Computed values

cubic SnTiO3 (Pm-3m) by DFT-PBE => cell volume per atom 12 Å³ per atom
BaSrZr2S6 (P-6m2), external pressure of 2 GPa by revPBE => cell volume per atom 25 Å³ per atom
LiAgSe (P21), +0.5% biaxial strain in the (001) plane by PET-OMat-S+D3(BJ) (machine-learned potential) (remark: doubtful) => cell volume per atom 18 Å³ per atom
GeSi2O6 (C2), uniaxial strain ∥ [001]: +1% by DFT-PBEsol => cell volume per atom 13 Å³ per atom